1. Ga dangling bond with three N back-bonds and added OH near the SiO$_{2}$ interface on the polar faces of GaN, interface 1 (SiO$_{2}$ on Ga-polar GaN(0001)), 0.6 Å into the GaN: HSE06 hybrid DFT (remark: one site in one model; the site was built around H, so may be tight; a lower structure may be missing; the passivant also bonds to other atoms; not checked against measurements) binding energy of OH at the defect relative to a free OH radical (positive if bound), same charge +1 before and after 1.57 eV, binding energy of OH at the defect relative to a free OH radical (positive if bound), same charge 0 before and after 4.52 eV, binding energy (positive if bound) relative to a free OH radical, Fermi level at the VBM of GaN 1.59 eV, binding energy (positive if bound) relative to a free OH radical, Fermi level at mid-gap of GaN 3.19 eV, energy released on binding a free OH radical, E$_{F}$ at the CBM of GaN 4.52 eV
2. an As dangling bond (backed by two Ga and one As) with added OH near the interface of Al2O3 on As-terminated GaAs(001), 1.2 Å into the GaAs from interface 2, the lower As-terminated (001) face of GaAs against Al2O3: HSE06 hybrid DFT (remark: one site in one model; the site was built around H, so may be tight; a lower structure may be missing; the passivant doesn't stay bonded at the defect; the defect moves or rebonds away from this site; its depth differs with its charge; not checked against measurements) binding energy (positive if bound) relative to a free OH radical, Fermi level at mid-gap of GaAs 3.81 eV, energy released on binding a free OH radical, E$_{F}$ at the CBM of GaAs 4.43 eV
3. Ge dangling bond (backed by two Si and one Ge) with added OH near the interface of SiO2 on relaxed Si0.5Ge0.5(001), at a depth of 1.4 Å in the Si$_{0.5}$Ge$_{0.5}$ from interface 1: HISS (remark: one site in one model; the site was built around H, so may be tight; a lower structure may be missing; its depth differs with its charge; not checked against measurements) binding energy of OH at the defect relative to a free OH radical (positive if bound), same charge 0 before and after 3.49 eV, binding energy (positive if bound) relative to a free OH radical, Fermi level at the VBM of Si$_{0.5}$Ge$_{0.5}$ 3.36 eV, binding energy (positive if bound) relative to a free OH radical, Fermi level at mid-gap of Si$_{0.5}$Ge$_{0.5}$ 3.49 eV, energy released on binding a free OH radical, E$_{F}$ at the CBM of Si$_{0.5}$Ge$_{0.5}$ 3.21 eV
4. a Ge dangling bond (backed by three Ge) with added OH near the interface of GeO2 on Ge(001), 1.4 Å into the Ge from interface 2: r2SCAN meta-GGA (remark: one site in one model; the site was built around H, so may be tight; a lower structure may be missing; the passivant also bonds to other atoms; its depth differs with its charge; not checked against measurements) binding energy of OH at the defect relative to a free OH radical (positive if bound), same charge 0 before and after 3.35 eV, E$_{b}$ (positive = bound) vs. free OH radical, E$_{F}$ = E$_{VBM}$ of Ge 3.27 eV, energy to remove the bound OH as a free radical, with E$_{F}$ at mid-gap of Ge 3.14 eV, ΔE$_{b}$ (positive if bound) vs. free •OH, E$_{F}$ = E$_{c}$ of Ge 3.01 eV